When CaAg2AlS4 in I-42m is calculated with r2SCAN meta-GGA, the K0 is 59 GPa. We ran r2SCAN+rVV10 on CeOI in P4/nmm and found that its effective mass of holes in the a–b plane is 11 m_0. When CoBr2·2H2O in C2/m is calculated with r2SCAN+U+rVV10, the DOS effective mass md* of the conduction band is 28 m_0, the effective conduction band density of states (300 K) is 3.8e+21 cm^-3, the energy offset of the next same-spin conduction band is 0.39 eV, the hole effective mass mh* is 1.1 m_0, the density of states effective mass of holes is 4.6 m_0 and the Nv at 300 K is 2.5e+20 cm^-3. When PdSiSe in Pca21 is calculated with r2SCAN meta-GGA, the formation energy from the elements is -0.5 eV atom⁻¹.